Task: estimate the r2SCAN result for ErSiTi [P4/nmm].
Answer: cell volume per atom 20.1 Å³/atom

Q: What does r2SCAN give for BaMgO6SrTe [P4/nmm]?
A: The mass per unit volume is 6.06 g cm⁻³, the energy above the convex hull of competing phases is 4 meV per atom and the atomization energy per atom is 5.02 eV/atom.

Task: estimate the r2SCAN+rVV10 result for half-Heusler RhSbZr (100).
Answer: γ_surf 2.03 J/m^2

Task: estimate the r2SCAN+rVV10 result for La4N2Cl [R-3m].
Answer: calculated band gap Eg 0.00 eV

Q: What does r2SCAN+D4 give for C4H6O3N2 [P212121]?
A: The elastic shear modulus is 7 GPa and the Young's modulus is 17 GPa.

Q: What does r2SCAN give for CrMg2S8Sc3 (02-21) [R-3m]?
A: The γ_surf is 0.85 J/m^2.

Q: What does r2SCAN+U+rVV10 give for σ-nickel pyrophosphate?
A: The mass per unit volume is 4.27 g cm⁻³ and the energy above the convex hull of competing phases is -20 meV per atom.
Experiment gives Ni2P2O7 (β, C2/m) a density of 4.1698 g/cm³ (single crystal, 853 K, X-ray density, high-temperature Weissenberg X-ray).

Q: What does r2SCAN give for Co4Fe5 (301) [I4/mmm]?
A: The γ_surf is 2.64 J/m^2.